Calculated properties

| crystal | symmetry | system | theory | remark | result |
|---|---|---|---|---|---|
| Pd | Fm-3m | P migration by the interstitial mechanism, at the highest saddle for diffusion in three dimensions, P next to 6 Pd | r2SCAN | run without spin, though r2SCAN would give the crystal moments | vibrational quantum of P for the lower of two modes orthogonal to the reaction coordinate (rigid host) 33 meV; upper local-mode energy ħω_⊥ of phosphorus transverse to the path (frozen host) 75 meV |
| TiSi2 (titanium silicide) | Fddd, #70 | P_i diffusion, at rest P takes a site of Si and pushes that atom out, with a the shortest axis and c the longest, at the highest saddle for diffusion along [100], P next to 4 Si and 5 Ti, host Si displaced off the lattice sites | r2SCAN | - | P vibrational energy ħω (lowest of three modes, frozen host lattice) 22 meV; ħω_2 of P in the frozen host (ω_1 ≤ ω_2 ≤ ω_3) 37 meV; highest vibrational mode energy ħω of P (host atoms fixed) 49 meV |
| HfN (hafnium nitride) | Fm-3m, #225 | phosphorus trapped by the nitrogen vacancy, phosphorus with 6 Hf in its first coordination shell | r2SCAN | - | P vibrational energy ħω (lowest of three modes, frozen host lattice) 61 meV; ħω_2 of P in the frozen host (ω_1 ≤ ω_2 ≤ ω_3) 61 meV; highest vibrational mode energy ħω of P (host atoms fixed) 61 meV |
| ZrSi2 | Cmcm | P migration by the interstitial mechanism, at rest P takes a site of Si and pushes that atom out, at the highest saddle for diffusion in three dimensions, P next to 2 Si and 3 Zr | r2SCAN | - | vibrational quantum of P for the lower of two modes orthogonal to the reaction coordinate (rigid host) 49 meV; upper local-mode energy ħω_⊥ of phosphorus transverse to the path (frozen host) 58 meV |